According to r2SCAN+rVV10, Cs2SmF5 (No. 62) has a calculated density of 5.23 g/cm3 and a formation energy with respect to competing phases of -9 meV/atom.
According to r²SCAN, HfTi2C3 (P-3m1) has a calculated density of 7.85 g/cm3, a formation energy with respect to competing phases of 43 meV/atom, an atomization energy per atom of 7.40 eV atom⁻¹ and an electronic density of states at the Fermi level N(EF) of 0.13 per eV per atom.
According to r²SCAN, Cu2Ga3 (P-3m1) has a calculated density of 7.48 g/cm3, a formation energy with respect to competing phases of 62 meV/atom, an atomization energy per atom of 3.30 eV atom⁻¹ and an electronic density of states at the Fermi level N(EF) of 0.36 per eV per atom.
At the r²SCAN level, CsCu3TiSe4 (No. 3) shows a calculated density of 4.61 g/cm3, a formation energy with respect to competing phases of -24 meV/atom and an atomization energy per atom of 3.90 eV atom⁻¹.
According to r²SCAN, Hf6O (No. 148) has a calculated density of 13.32 g/cm3, a formation energy with respect to competing phases of -21 meV/atom and an electronic density of states at the Fermi level N(EF) of 0.26 per eV per atom.
At the r2SCAN+U level, Na2Cu5Si4O14 (P-1) shows a calculated density of 3.94 g/cm3 and a formation energy with respect to competing phases of 13 meV/atom.
According to r²SCAN, La2NiOsO6 (No. 148) has a calculated density of 8.43 g/cm3, a formation energy with respect to competing phases of 57 meV/atom and an atomization energy per atom of 6.22 eV atom⁻¹.
According to r²SCAN, D024 ZrPt3 (P63/mmc) has a calculated density of 17.25 g/cm3, a formation energy with respect to competing phases of -139 meV/atom, an atomization energy per atom of 6.80 eV atom⁻¹ and an electronic density of states at the Fermi level N(EF) of 0.11 per eV per atom.
At the r²SCAN level, Zr2CoCuSn2 (No. 122) shows a calculated density of 7.76 g/cm3, a formation energy with respect to competing phases of -81 meV/atom and an atomization energy per atom of 4.95 eV atom⁻¹.
When RuO2 (P42/mnm) is measured, the cohesive energy is 5.02 eV per atom (heats of formation). When RuO2 (tetragonal, P42/mnm) is measured, the density is 6970 kg/m³ (298 K). At the r²SCAN level, RuO2 (No. 141) shows a calculated density of 6.15 g/cm3, a formation energy with respect to competing phases of 223 meV/atom, an atomization energy per atom of 4.96 eV atom⁻¹ and an electronic density of states at the Fermi level N(EF) of 0.25 per eV per atom.
At the r2SCAN+rVV10 level, AgZnGaTe3 (No. 122) shows a calculated density of 5.88 g/cm3, a formation energy with respect to competing phases of 10 meV/atom and an atomization energy per atom of 2.94 eV atom⁻¹.
According to r²SCAN, Y2MgN (No. 63) (spin polarisation off) has a calculated density of 4.23 g/cm3, an atomization energy per atom of 4.65 eV atom⁻¹ and an electronic density of states at the Fermi level N(EF) of 0.591 per eV per atom.